{"compound": "orthorhombic Sr₂Fe₄GeP₃", "space_group": "No. 38", "method": "r2SCAN", "theoretical Eg [eV]": 0.00}
{"compound": "LiAlSiO4", "space_group": "I-4", "method": "r2SCAN", "theoretical Eg [eV]": 6.11}
{"compound": "tetragonal Th₂In", "space_group": "No. 140", "method": "r2SCAN", "magnetization M [Bohr magnetons per atom]": 0.00}
{"compound": "LuSbF6", "space_group": "P21/m", "method": "PBE", "formation enthalpy [eV/atom]": -3.12}
{"compound": "monoclinic Tl₄Ti₃F₁₃", "space_group": "No. 5", "method": "r2SCAN+U", "theoretical density [g/cm3]": 5.90, "energy relative to the most stable decomposition products [meV per atom]": 34}
{"compound": "CsCl-type RbBr", "space_group": "No. 221", "system": "start: r²SCAN", "method": "G0W0@r2SCAN", "minimum over k of Ec(k) − Ev(k) in r2SCAN-based G0W0 [eV]": 7.28, "difference between the direct and fundamental band gaps (G0W0 from r2SCAN) [eV]": 0.16, "expt.": "RbBr (rocksalt, Fm-3m): band gap 7.4 eV"}
{"compound": "GeP", "space_group": "Fm-3m", "method": "r2SCAN+D4", "theoretical density [g/cm3]": 5.11, "energy relative to the most stable decomposition products [meV per atom]": 149, "D(EF) [per eV per atom]": 0.26, "expt.": "GeP (tetragonal high-pressure phase (distorted NaCl), quenched, I4mm): density 4.9 g/cm³ (X-ray density)"}
{"compound": "monoclinic PbYCl₅", "space_group": "No. 15", "method": "r2SCAN+rVV10", "theoretical density [g/cm3]": 3.59, "energy relative to the most stable decomposition products [meV per atom]": 90, "energy of cohesion [eV/atom]": 4.08}